Calculated properties

formula; space group; theory; remark; magnetization M [μB/atom]; expt.
europium monoxide; R3m; HSE06; not the ground state; 0.0; EuO (Fm-3m): saturation moment per atom = 3.45 μB